[rev-vdW-DF2] surface reaction BCl(ads) → B(ads) + Cl(ads) on Rh(100) (remark: this method missed its lab check; the saddle has no imaginary mode on a rigid slab): forward activation barrier from the adsorbed reactant = 0.25 eV
[r²SCAN+rVV10//rev-vdW-DF2] the reaction HI* → H* + I* on Mo(110) precovered with 1.1 PhMe per nm², 1.75 nm² cell (remark: the same calculation in rev-vdW-DF2 missed its lab check on clean surfaces' barriers): forward activation barrier from the adsorbed reactant = 0.02 eV, reverse Ea relative to isolated adsorbed products = 2.82 eV
[RPBE//rev-vdW-DF2] reaction Ru(CH2CHCHCH2)(PhEt)* → Ru(cyclo[C(CHCH3)CHCHCHCHCH])(CH2CHCHCH2)* + H* on Ru(0001) precovered with 0.6 PhEt per nm², 1.59 nm² cell, PhEt: ethylbenzene (remark: a bond is so stretched that an adsorbate may be little more than its pieces; the barrier may be far too high, as the path may not begin at the reactant's lowest pose): forward activation barrier from the adsorbed reactant = 1.14 eV
[rev-vdW-DF2] transfer of one chlorine atom from NiCl2* to the surface, leaving NiCl*, on NiAl(110) (Al/Ni-terminated, 3.2 preadsorbed CH3CH(CH2)CH3/nm²), 0.94 nm² of surface per periodic cell (remark: this method missed its lab check on clean surfaces' barriers; it may split as it lands): forward activation barrier from the adsorbed reactant = 0.40 eV